Cs2ThI6 [Fm-3m], (111) surface, 20.6 Å film by PET-MAD-S 1.6 (machine-learned potential) -> surface energy per unit area 0.05 J m⁻²
AgF6PdRb2 [I4/mmm], neutral vacancy on the Rb sublattice, 30-atom simulation cell by LDA -> density of states N(E) averaged over approximately E_F ± 0.4 eV 0.278 states/eV per atom
CaNi4Sb2 [I4/mcm], (101)-oriented surface, 13.5 Å thick by r2SCAN+rVV10 -> surface energy per unit area 1.47 J m⁻²
Hf5N5Ti [C2/m], (100)-oriented surface, 14.1 Å thick by r2SCAN -> work function Φ 3.31 eV
AgAl4Co2Ni [Cmmm] by r2SCAN -> cell parameter a 6.015 angstrom, length of lattice vector b 12.00 angstrom, c-axis length 2.786 angstrom, theoretical density 6.478 g/cm^3, average distance from each atom to its closest neighbor 2.509 angstrom, smallest interatomic separation 2.469 angstrom
Ca5Mg [P-6m2], neutral H interstitial, 24-atom simulation cell by r2SCAN -> maximum host-atom displacement 0.287 angstrom
MgPtZr2, thin film exposing the (110) face, ~12 Å thick, outermost Mg replaced by Cd by HSE06 -> calculated bandgap energy 0.00 eV
CaMg2MnSe4 [Fmmm], Bi substitutional on Se (next to 1 Ca, 4 Mg and 1 Mn), 1 in every 16 substituted by SCAN+rVV10 (remark: doubtful: it includes the strain energy of another functional's geometry) -> substitution energy E_sub 3.61 eV
NbPdRh2 [P4/mmm], Zn substitutional on Pd, 1 in every 8 substituted by HSE06 (remark: doubtful: it includes the strain energy of another functional's geometry) -> substitution energy E_sub -0.28 eV
N2SrZr [Imma] by MACE-MPA-0 (machine-learned potential) -> formation energy per atom -1.12 eV atom⁻¹
MnRu2As [Fm-3m], (110) surface, 4.2 Å film by r2SCAN (remark: doubtful) -> density of states N(E) averaged over approximately E_F ± 0.2 eV 0.863 states/eV per atom, spin polarisation near the Fermi level 54.01 %, maximum spin magnetic moment on a single atom 4.090 μ_B
ruthenium(IV) oxide (RuO2) [C2/m], (100)-oriented surface, 20.7 Å thick by HSE06 (remark: doubtful: it includes the strain energy of another functional's geometry) -> surface energy per unit area 1.26 J m⁻²
BaSr2Mg [P4mm] by PBEsol -> density of states N(E) averaged over approximately E_F ± 0.4 eV 1.204 states/eV per atom
MoV [Pmmn], (100)-oriented surface, 9.2 Å thick by r2SCAN+SOC (remark: doubtful: it includes the strain energy of another functional's geometry) -> surface energy per unit area 3.25 J m⁻²
CaS2Sc [R-3m], neutral N interstitial, 28-atom supercell, referenced to the pure elements by r2SCAN+D3(BJ)-ATM -> formation energy 0.86 eV
CdS6Zn5 [R3], neutral Li interstitial, 24-atom supercell, referenced to the pure elements by PBEsol -> formation energy 0.84 eV
La2O5Pd2 [P42/m], Au substitutional on Pd, 1 in every 8 substituted by PBEsol (remark: doubtful) -> calculated widest band gap in the vicinity of the Fermi level 0.763 eV
Hf3Se4Te2 [C2/m] by HSE06+D3(BJ) -> calculated widest band gap in the vicinity of the Fermi level 0.478 eV, calculated E_LUMO − E_HOMO 0.478 eV
TaMo3Se4Te4 [P1], neutral Te interstitial, 24-atom cell by rMS-RPBEl (remark: doubtful: the cells may differ in a second way, such as a distortion that only some of them made, so their differences needn't come from the stated change) -> density of states N(E) averaged over approximately E_F ± 0.4 eV 0.242 states/eV per atom
CdSe4Zn [P21/c] by LDA -> atomic volume 21.6 Å3/atom
Sb3Se2Te2 [C2/m], S substitutional on Te, S doping level: 25% by HSE06 (remark: doubtful: the cells may differ in a second way, such as a distortion that only some of them made, so their differences needn't come from the stated change) -> density of states N(E) averaged over approximately E_F ± 0.4 eV 0.267 states/eV per atom
HfMn4V [F-43m], Ta substitutional on Hf, 1 in every 4 substituted by vdW-DF2 (remark: doubtful) -> net μ_spin per cell 1.468 μ_B, maximum spin magnetic moment on a single atom 0.125 μ_B
As2CaPd [Cmcm], (001)-oriented surface, 4.6 Å thick by HSE06 -> density of states N(E) averaged over approximately E_F ± 0.2 eV 0.382 states/eV per atom
Ba3La4O9 [R3] by HSE06 -> theoretical density 5.883 g/cm^3, average distance from each atom to its closest neighbor 2.400 angstrom, cell parameter a 6.343 angstrom, c-axis length 27.02 angstrom, average distance from La to its 6 nearest neighbors 2.450 angstrom